First-principles data

PET-OMat-S (machine-learned potential) predicts that Sr3BrCl5 in Amm2 has a G<sub>H</sub> of 12.27 GPa, a VRH-averaged elastic modulus E of 31.49 GPa, a Voigt-Reuss-Hill Poisson ratio ν<sub>VRH</sub> of 0.283, a polycrystalline longitudinal sound velocity of 3.469 km s⁻¹, a polycrystalline transverse sound velocity of 1.908 km s⁻¹ and a Debye temperature from elastic constants of 207.4 K.

SevenNet-0 (machine-learned potential) predicts that cubic ScCo<sub>4</sub>Au in F-43m has a G<sub>H</sub> of 44.36 GPa, a VRH-averaged elastic modulus E of 122.4 GPa, a C11 of 223.3 GPa, a C12 of 143.0 GPa, a C44 of 47.40 GPa and a Voigt-Reuss-Hill Poisson ratio ν<sub>VRH</sub> of 0.380.